Computed values

Ni<sub>2</sub>InAlO<sub>5</sub> (C2) | r²SCAN+U | density 5.99 g/cm^3 | energy above the lowest-energy combination of other phases 45 meV per atom
Na<sub>2</sub>Sn<sub>2</sub>Se<sub>3</sub> (Cc) | rev-vdW-DF2 | heat of formation -0.71 eV atom⁻¹
(120) Ba<sub>2</sub>Mn<sub>2</sub>O<sub>5</sub> surface (Ama2) | r2SCAN | VBM depth below vacuum 3.35 eV
CoPd<sub>2</sub>F<sub>6</sub> (P4<sub>2</sub>/mnm) | r²SCAN+U | maximal altermagnetic spin-splitting energy 0.21 eV | average AM spin splitting 0.038 eV | E(lowest non-altermagnetic order) − E(lowest altermagnetic order) 8.7 meV per magnetic atom
Li<sub>2</sub>CdGe (P6<sub>3</sub>/mmc) | r²SCAN+D4 | incompressibility 41 GPa
wurtzite HgSe (P63mc) | r²SCAN+rVV10 | density 8.00 g/cm^3 | energy above the lowest-energy combination of other phases 29 meV per atom | crystal binding energy relative to isolated atoms 1.95 eV atom⁻¹ | Fermi-level density of states 0.01 per eV per atom; vs experimental value: HgSe (F-43m): cohesive energy 344 kJ/mol, or 1.78 eV per atom (heats of formation); HgSe (cubic, F-43m): density 8.26 g/cm³
MgB<sub>2</sub>O<sub>3</sub>F<sub>2</sub> (P2<sub>1</sub>) | r2SCAN | density 3.20 g/cm^3 | energy above the lowest-energy combination of other phases 136 meV per atom | crystal binding energy relative to isolated atoms 5.92 eV atom⁻¹
CeCoInCl<sub>6</sub> (Pnn2) | r²SCAN+U | heat of formation -1.68 eV atom⁻¹